Simulation summary

crystal	symmetry	system	theory	result	observed
Nb8NiPt3	I4mm, no. 107	-	vdW-DF3-opt2	volume 16.7 Å³/atom	-
cadmium oxide(10-11) surface	P63/mmc, no. 194	8.2 Å film	r²SCAN+D4+SOC	calculated band gap 0.72 eV	CdO (Fm-3m): optical gap 2.3 eV (undoped)